Calculated properties

Task: estimate the vdW-DF2 result for TaWGe (space group P4/nmm) (remark: doubtful: it includes the strain energy of another functional's geometry).
Answer: enthalpy of formation 0.28 eV per atom

Task: estimate the LDA result for TeSe5 (space group C2).
Answer: enthalpy of formation 0.00 eV per atom

Q: What does AM05 give for Cr3ReFe2Al2 (space group Fmmm) (remark: doubtful: it includes the strain energy of another functional's geometry)?
A: The enthalpy of formation is -0.09 eV per atom.

Task: estimate the LDA result for Tl4Au4Se2TeS (space group Imm2).
Answer: enthalpy of formation -0.11 eV per atom

Q: What does PET-OMat-S+D3(BJ) (machine-learned potential) give for TiVBr6 (space group P-31m)?
A: The enthalpy of formation is -1.34 eV per atom.

Task: estimate the WC result for BaHgSn (space group P-6m2).
Answer: enthalpy of formation -0.79 eV per atom

Experimentally, InTe (I4/mcm) has a formation enthalpy of -17.2 kcal/mol (298 K).
Task: estimate the r²SCAN+D3(BJ) result for InTe (space group Fmm2).
Answer: enthalpy of formation -0.44 eV per atom

Q: What does HSE06 give for WRh (space group P4/nmm)?
A: The enthalpy of formation is -0.07 eV per atom.

Q: What does RPA@r²SCAN give for Ir2CuTa (space group Fm-3m)?
A: The enthalpy of formation is -0.43 eV per atom.

Q: What does LDA give for Cs2MgI4 (space group I4/mmm) (remark: doubtful: it includes the strain energy of another functional's geometry)?
A: The enthalpy of formation is -1.64 eV per atom.

Q: What does optB88-vdW give for BaMgAsBr (space group P4/nmm)?
A: The enthalpy of formation is -1.61 eV per atom.

Q: What does r²SCAN+rVV10 give for ZrPt2S3Se3 (space group P3m1) (remark: doubtful: it includes the strain energy of another functional's geometry)?
A: The enthalpy of formation is -0.88 eV per atom.

Q: What does optB88-vdW give for TiMoSiC3 (space group P3m1)?
A: The enthalpy of formation is 0.01 eV per atom.

Q: What does HSE06 give for Ti2WIn (space group P4/mmm)?
A: The enthalpy of formation is -0.21 eV per atom.

Task: estimate the PET-MAD-S 1.6 (machine-learned potential) result for RbKCaH4 (space group I4mm).
Answer: enthalpy of formation -0.41 eV per atom

Q: What does SevenNet-0 (machine-learned potential) give for RbTl2CO3F (space group P21/m)?
A: The enthalpy of formation is -1.56 eV per atom.